{"formula": "tetragonal Rh₂MoO₆", "sg": "No. 136", "xc": "r²SCAN", "shear modulus μ [GPa]": 69, "tensile modulus [GPa]": 189}
{"formula": "CuPd(110) in contact with CaTiO₃(001) (orthorhombic perovskite type)", "xc": "r2SCAN+rVV10 with HSE06 band edges", "n-type SBH [eV]": 0.374}